DFT results

1. BaScO2F in P4/mmm: the Bethe-Salpeter equation (on r2SCAN's bands) lowest singlet exciton binding energy from the Bethe–Salpeter equation 0.670 eV, first bright exciton energy above S_1 268 meV, energy of the first non-dark singlet exciton relative to the lowest singlet 0.000 meV, total oscillator strength of the lowest bright exciton 2.82 per nm³, oscillator strength of the first bright exciton along its strongest polarization direction 4.2 per nm³, exciton singlet–triplet splitting 61.7 meV
2. Tl2Te2Br in Amm2, #38: r2SCAN+rVV10 volume 35.7 A^3/atom
3. NbMoTe4 in Cm, #8: linear response in PBEsol EPC constant λ 0.97
4. 2H-WSe2: r²SCAN ε_elec from r2SCAN 11.73